Computed values

Crystal	Space group	Case	Functional	Remark	Isotropic hyperfine coupling constant of ¹⁷⁷Hf [MHz]	¹⁷⁷Hf anisotropic hyperfine parameter b (A∥ = a + 2b) [MHz]
o-HfO2	Pca2_1	carbon dopant on an oxygen site neighboring hydrogen at an interstitial site, charge 0, spin 1/2, on the O site with 3 Hf at a mean 2.10 Å, about C1 symmetry, nucleus: Hf with 6 O at 2.04 to 2.22 Å, 1 C at 2.29 Å and 1 H at 2.47 Å, 2.29 Å from the atom with the most spin	HSE06	this charge is never the stable one; the electron may be partly the host's own; the isotropic part lacks core polarization	115	14.7